DFT results

Task: estimate the ωB97M-V//r2SCAN+rVV10 result for the reaction O-SiH2(NEt2)* + H2O + H2O → O-SiH2(OH)* + HNEt2 + H2O (co-reactant's ligand exchange; following O-H* + SiH2(NEt2)2 → O-SiH2(NEt2)* + HNEt2; the grafted Si is bonded to one O of the surface) on hydroxylated α-cristobalite SiO2(101) with 4.9 single silanols per nm² (1.63 nm² cell) (remark: r2SCAN+rVV10 missed its lab check on barriers; a higher saddle may lie on the way).
Answer: activation energy from the adsorbed state 1.09 eV, ETS relative to separated reactants 0.06 eV and Ea,rev (from an intermediate) 1.20 eV

Task: estimate the rev-vdW-DF2//r2SCAN+rVV10 result for the reaction Si-H* + RuCpEt(CO)2 → Si-RuEt(CO)2* + CpH (RuCpEt(CO)2 = dicarbonyl(cyclopentadienyl)(ethyl)ruthenium) on Si(100)-(2×1):H with one H per dimer atom (1.18 nm² cell) (remark: r2SCAN+rVV10 missed its lab check on barriers).
Answer: activation barrier from the adsorbed state 1.76 eV and ETS relative to the separated reactants 1.28 eV